Simulation summary

α-cristobalite SiO2(101) with 4.9 single silanols per nm², band of the umbrella of CH3 bonded to Si (3 modes per cell) at the reacting site before the step O-SiMe3* + MoO2Cl2 → O-MoO2Cl* + SiMe3Cl (earlier: SiMe3(NMe2) binds at O-H and loses NMe2 as HNMe2), 1.6 nm² cell | r²SCAN+rVV10 (remark: such values missed their lab check in r2SCAN+rVV10) | lower end of the band's harmonic frequency range: 1268 1/cm | maximum harmonic wavenumber among the band's modes: 1279 1/cm
β-Si3N4(0001) with NH2 and NH coverages of 6.0 and 6.0 nm⁻², band of the Si-N stretch of NH2 bonded to Si (mixed with the motion of the slab's own bonds; 7 modes per cell) at the reacting site before the step N-H* + HfI4 → N-HfI3* + HI, 1.5 nm² supercell | r²SCAN+rVV10 (remark: such values missed their lab check in r2SCAN+rVV10) | lower end of the band's harmonic frequency range: 820 1/cm | maximum harmonic wavenumber among the band's modes: 851 1/cm | ω_harm for an E-field along the surface normal: 851 1/cm | ν̃_harm for in-plane polarised light: 829 1/cm
clean h-La2O3(0001) surface, band of the rock of CH3 bonded to Si (the higher in wavenumber of 2 such; 2 modes per cell) at the reacting site after the step SiMe3(NMe2) → SiMe3* + NMe2*, 1.2 nm² supercell | r²SCAN+rVV10 (remark: such values missed their lab check in r2SCAN+rVV10; the product may have lower forms) | lower end of the band's harmonic frequency range: 847 1/cm | maximum harmonic wavenumber among the band's modes: 852 1/cm
bare (100) surface of TiN, band of the rock of CH3 bonded to Si (the highest in wavenumber of 3 such; 3 modes per cell) at the reacting site after the step SiMe3Cl → SiMe3* + Cl*, 1.2 nm² supercell | r²SCAN+rVV10 (remark: such values missed their lab check in r2SCAN+rVV10; the product may have lower forms) | lower end of the band's harmonic frequency range: 828 1/cm | maximum harmonic wavenumber among the band's modes: 846 1/cm
hydroxylated m-HfO2(-111) (2.3 terminal OH and 2.3 μ-OH per nm²), band of the Hf-O stretch of O bonded to Hf and Mo (mixed with the antisymmetric Hf-O stretch of O bonded to three Hf and Mo; the higher in wavenumber of 2 such; 2 modes per cell) at the reacting site after the step O-H* + O-MoO2Cl* → (O)2MoO2* + HCl (earlier: MoO2Cl2 binds at O-H and loses Cl as HCl), 1.3 nm² supercell | r²SCAN+rVV10 (remark: such values missed their lab check in r2SCAN+rVV10; other bonds also changed, which the equation doesn't show; the product may have lower forms; less sure, as it couples to atoms that were held) | lower end of the band's harmonic frequency range: 530 1/cm | maximum harmonic wavenumber among the band's modes: 540 1/cm
amorphous InGaZnO4 with 6.9 OH/nm², band of the Ga-O stretch of OH bonded to Ga (mixed with the bend of OH bonded to two Zn; the lower in wavenumber of 2 such; 2 modes per cell) at the reacting site before the step O-H* + AlMe3 → O-AlMe2* + CH4, 1.2 nm² supercell | r²SCAN+rVV10 (remark: such values missed their lab check in r2SCAN+rVV10; one small patch, and a learned potential made the glass) | lower end of the band's harmonic frequency range: 616 1/cm | maximum harmonic wavenumber among the band's modes: 635 1/cm | ω_harm for an E-field along the surface normal: 622 1/cm | ν̃_harm for in-plane polarised light: 616 1/cm